Task: estimate the r2SCAN ΔSCF on r2SCAN+rVV10 geometries result for a Cl atom (in Cl2OS; bonded to S; Cl-S 2.06 Å) of reacted SOCl2 (turned into CH3Cl2OS (with CH3 from the slab, on Si)) on α-cristobalite SiO2(101) with 2.4 OSiMe3 and 2.4 OH per nm² (coverage 0.61 per nm²) (remark: its lab check passed, but had no case like this; one of several forms of this termination; other products may be lower; less sure, as electrons probably drifted into a level that the hole pulls down).
Answer: Cl 2p3/2 core ionization energy (relative to the vacuum level of the surface with no adsorbate, calibrated using one experimental peak) 204.92 eV

Q: What does BEEF-vdW on rev-vdW-DF2 geometries give for an ordered monolayer of the amine C12H27N (R-NH2 → RNH2*, R = dodecyl) on unmodified iridium (111) (4.49 molecules per square nanometre, with 2 in the computational cell) (remark: not checked against measurements)?
A: The φ (uncoated substrate) is 5.72 eV.

Q: What does harmonic transition-state theory on optB88-vdW//rev-vdW-DF2 give for *CH₃F → *CH₃ + *F on Mo₅Si₃(110) (Si-terminated) (remark: the same calculation in rev-vdW-DF2 missed its lab check on barriers; a structure isn't fully relaxed)?
A: The log₁₀ of the forward rate constant kf (s⁻¹) at 200 °C is 6.5, the log₁₀ of the forward rate constant kf (s⁻¹) at 300 °C is 7.5, the log₁₀ of the forward rate constant kf (s⁻¹) at 400 °C is 8.3, the base-10 logarithm of the per-site reverse rate constant in s⁻¹ at 300 °C and unit coverages is -7.6 and the base-10 logarithm of the reactive sticking coefficient at 300 °C is -4.4.

Task: estimate the DFT-r2SCAN result for the N_{O}-Si_{Y} associate in cubic Y₂O₃ (charge -2, on the Y site with 6 O at 2.25 to 2.33 Å, atom: N with 1 Si at 1.72 Å and 3 Y at 2.33 to 2.40 Å, part of the defect).
Answer: ground-state partial charge on nitrogen from Bader analysis -2.07 e

Task: estimate the ωB97M-V/SMD//B3LYP-D4 with 12 explicit outer waters result for the complexation reaction [HfF₄(H₂O)₄] + F⁻ → [HfF₅(H₂O)₂]⁻ + 2 H₂O in water (remark: this method missed its lab check; the method's mean absolute error on like measurements is 2.5 log units).
Answer: log stability constant (log₁₀ K) at 25 °C 5.3 and ΔrG° at 25 °C -30.1 kJ mol⁻¹

Task: estimate the RPBE//rev-vdW-DF2 result for Ru(CO)₄ adsorbed on Ru(0001) already carrying 3.9 CO adsorbates per square nanometre (surface cell area 1.02 nm²) (remark: the same calculation in rev-vdW-DF2 missed its lab check on clean surfaces; a ligand is bound by another atom than usual; an adsorbed state may be short-lived; it may split as it lands).
Answer: ΔE_ads relative to the clean surface (positive = weaker adsorption) 0.50 eV

Q: What does DFT-PBEsol give for an adsorbed zinc cluster of 6 atoms on clean MgO(100) (unreacted with the surface) (remark: the same calculation in r2SCAN+rVV10 missed its lab check; a larger cell may hold a lower, longer shape; the flat form isn't level)?
A: The flat-lying to heaped or upright conversion energy is -0.09 eV.

Task: estimate the RPBE//r2SCAN+rVV10 result for a neutral S atom on Sb's site in clean GaSb(110) (1.58 nm² cell) (remark: r2SCAN+rVV10 missed its lab check; may include the trapping of the dopant's carrier).
Answer: surface segregation energy referenced to layer 6, negative if favored -0.63 eV, E_seg (layer 6 → layer 2), negative if favorable -0.26 eV, energy change on moving the atom from the sixth layer to the third layer 0.03 eV and segregation energy to the 4th atomic layer from the 6th (negative = energetically favored) -0.10 eV